At the r2SCAN+rVV10 level, magnesium boron nitride (Mg$_3$BN$_3$) (space group P6$_3$/m) shows a density of 2.98 g/cm³, a formation energy with respect to competing phases of 31 meV atom⁻¹ and a crystal binding energy relative to isolated atoms of 4.79 eV atom⁻¹. Measurements on Mg3BN3 (tetragonal, high-pressure phase) find a density of 2.8 g/cm³ (calculated from lattice parameters).